Computed values

Formula	System	Functional	Remark	Result
porous carbon-doped oxide (SiCOH) with a methyl-to-silicon ratio of 2:3 (Si27C18O45H54 supercell)	reaction Si-CH3 + NH3 → Si-NH2 + CH4 of one molecule with one Si-CH3 bond, at the saddle point for cleavage of one 1.84 Å bond selected for a low-lying TS, attacked Si coordinated to 3 O and 1 C, departing C to 3 H and 1 Si at 109°, 112° and 112° relative to that bond	r²SCAN+rVV10	the glass is a bond-switching model	imaginary frequency ν‡ with the rest of the glass network frozen 1212 1/cm; Si(attacked)–C(leaving) distance 2.35 Å; d(Si–N) between the attacked atom and the N from the molecule 1.83 Å; N(molecule)–H(transferred) distance 1.19 Å; distance of the transferred hydrogen atom from the leaving carbon atom 1.53 Å
amorphous SiCN:H with a hydrogen content of 39 at.% (simulation cell Si36N22C28H54)	reaction Si-CH3 + HBr → Si-Br + CH4 of one molecule with one Si-CH3 bond, one representative 1.86 Å Si–C bond, first shell of attacked Si: 2 N + 2 C, of leaving C: 3 H + 1 Si at 110°, 110° and 113° from the bond, values at the reaction saddle point	r²SCAN+rVV10	the glass is a bond-switching model; the highest of 2 saddles	imaginary frequency ν‡ with the rest of the glass network frozen 439 1/cm; Si(attacked)–C(leaving) distance 2.11 Å; d(Si–Br) between the attacked atom and the Br from the molecule 3.90 Å; Br(molecule)–H(transferred) distance 1.95 Å; distance of the transferred hydrogen atom from the leaving carbon atom 1.25 Å